ordered Ba0.75Sr0.25 (space group P4/mmm)
functional: r²SCAN
magnetic moment per atom: 0.04 μ_B/atom